## SnTc2O6 (C2/m, #12)
r²SCAN results
volume: 11.0 Å³ per atom